DFT results

When substitutional Sb on the Sn site in intermetallic Ti2Sn (P63/mmc) (12.5% Sb-doped) is calculated with DFT-HSE06, the D(E) averaged from about 0.4 eV below to about 0.4 eV above EF is 0.572 states/eV per atom. We ran SOGGA11 on substitutional Pb on the Al site (site 6 of 6) in Al6PAsSb4 (P1) (1 out of 24) (remark: doubtful) and found that its ΔE_sub is 1.86 eV.